DFT results

Crystal; Symmetry; Method; Remark; m_e* [m₀]
Ga2SiSe; I-42d; DFT (PBEsol); doubtful; 0.07
AgAl2S3I; Cm; TASK; -; 0.32
rhombohedral BiSb3Se4Te2; R3m, rhombohedral; r²SCAN+rVV10; -; 0.12
tetragonal HSbSr2; P4/nmm, tetragonal; DFT (PBEsol); -; 0.52
tetragonal Ba2Br2MgS2; I4/mmm, tetragonal; HLE17; -; 0.67
monoclinic LaNa2Se4Y; P2/m, monoclinic; r2SCAN meta-GGA; doubtful; 0.56
BaTiP2O8; P-3m1; DFT (PBEsol); -; 1.10
cubic Ca2GeO6Ti; Fm-3m, cubic; OFR2; -; 1.44
orthorhombic GeO2SiSr6; Imm2, orthorhombic; r2SCAN meta-GGA; -; 0.14
rhombohedral BaLi4Sb2; R-3m, rhombohedral; mBJ; -; 0.47
monoclinic CrGaO8V2; C2/m, monoclinic; HSE06 hybrid DFT; -; 1.31
K2InScS4; P-3m1; r²SCAN-L; -; 1.04
tetragonal Ag4SSe; P4mm, tetragonal; HSE06 hybrid DFT; -; 0.23
MgPbAsP; I212121; r2SCAN meta-GGA; -; 0.06
orthorhombic InN2Sc; Cmmm, orthorhombic; DFT-LDA; -; 0.22
Ag2SI4; I4/m; r2SCAN meta-GGA; -; 0.63
rhombohedral Al2LiNbO6; R3, rhombohedral; r²SCAN+D3(BJ)-ATM; -; 2.50
trigonal HfPtS6Sn; P312, trigonal; r²SCAN+rVV10; doubtful; 1.01
Ag2CuAsS4; I-4; rSCAN; -; 0.12
trigonal AsB6P2Sb3; P3m1, trigonal; MS1; -; 0.40
rhombohedral Al2In3P4Sb; R3m, rhombohedral; EV93; -; 0.14
rhombohedral Al2Ga2N5Sc; R3m, rhombohedral; TM; -; 0.23
orthorhombic Cd2Mg2STe3; Pmm2, orthorhombic; r2SCAN meta-GGA; -; 0.17
GeBiTe3; R-3; r²SCAN+D3(BJ)-ATM; -; 0.12
monoclinic CO3Sr; P2_1/m, monoclinic; DFT-LDA; -; 1.33
rhombohedral PbSTe3Zn3; R3m, rhombohedral; r2SCAN meta-GGA; -; 0.53
Lu2ScBiO6; R3; r²SCAN+rVV10; -; 1.97
rhombohedral InS6Sb2Sc; R3m, rhombohedral; BEEF-vdW; doubtful; 0.87
K4IClBr2; I-4; r2SCAN meta-GGA; -; 0.50
monoclinic CoInK2O4; Cm, monoclinic; DFT (PBEsol); doubtful; 7.65
tetragonal BeCdGe2P4; I-4, tetragonal; DFT (PBEsol); doubtful; 0.25
tetragonal Ba2Ca2ClSbTe2; I4/mmm, tetragonal; r²SCAN+D4; doubtful; 0.40